DFT results

| compound | symmetry | case | functional | remark | E_vac − E_F [eV] |
|---|---|---|---|---|---|
| Ru3Al2B2 | Cmmm | (100) surface, 4.5 Å film | HSE | - | 4.5 |
| TiCrIrZn | F-43m | (110) facet, 8.5 Å film | r²SCAN | doubtful | 4.6 |